Crystal & Space group & Theory & Energy span from the hole-doping limit to the electron-doping limit [eV] \\
\hline
Ga2Ru & Fddd, #70 & derived from HSE06, and from the study of doping limits (r2SCAN, against HSE06's band edges) & 1.54 \\